Calculated properties

AuInS2 (P2/c)
functional: r²SCAN
VBM-referenced center of mass of the occupied S 3p partial DOS: -3.10 eV

RbNpSnTe3 (P2_1/m)
functional: r2SCAN+rVV10
VBM-referenced center of mass of the occupied Sn 5s partial DOS: -6.85 eV
number of 5p electrons per tin atom in filled states: 2.2
number of 5s electrons per tellurium atom in filled states: 1.7
VBM-referenced center of mass of the occupied Te 5s partial DOS: -10.98 eV
number of 5p electrons per tellurium atom in filled states: 4.5
VBM-referenced center of mass of the occupied Te 5p partial DOS: -2.42 eV

Cd2GeP4 (Pnma)
functional: r²SCAN
VBM-referenced center of mass of the occupied P 3p partial DOS: -3.53 eV

TlAgBaCl6 (P312)
functional: r2SCAN+rVV10
VBM-referenced center of mass of the occupied Ba 5p partial DOS: -11.92 eV
number of 3p electrons per chlorine atom in filled states: 5.6
VBM-referenced center of mass of the occupied Cl 3p partial DOS: -2.53 eV

HgGa2Cl8 (C2/m)
functional: r2SCAN+rVV10
VBM-referenced center of mass of the occupied Cl 3p partial DOS: -1.47 eV

SrInBr2Cl (P2_1/m)
functional: r2SCAN+rVV10
VBM-referenced center of mass of the occupied Cl 3p partial DOS: -2.74 eV

InTe (indium monotelluride) (R-3m)
functional: r2SCAN+rVV10
VBM-referenced center of mass of the occupied Te 5p partial DOS: -2.78 eV

In6BrCl5 (C2/m)
functional: r2SCAN+rVV10
VBM-referenced center of mass of the occupied Cl 3p partial DOS: -3.77 eV

K2TlGeBr5 (Cmc21)
functional: r2SCAN+rVV10
VBM-referenced center of mass of the occupied Ge 4s partial DOS: -6.78 eV
number of 4p electrons per germanium atom in filled states: 1.7
number of 4p electrons per bromine atom in filled states: 5.5
VBM-referenced center of mass of the occupied Br 4p partial DOS: -2.58 eV

Rb2NaSbCl6 (P2_1/c)
functional: r2SCAN+rVV10
VBM-referenced center of mass of the occupied Cl 3p partial DOS: -2.15 eV

Cs3Ge2Br3Cl4 (Imm2)
functional: r2SCAN+rVV10
VBM-referenced center of mass of the occupied Br 4p partial DOS: -3.02 eV
number of 3p electrons per chlorine atom in filled states: 5.6
VBM-referenced center of mass of the occupied Cl 3p partial DOS: -3.50 eV

BaBe2SnCl8 (R-3)
functional: r2SCAN+rVV10
VBM-referenced center of mass of the occupied Cl 3p partial DOS: -2.38 eV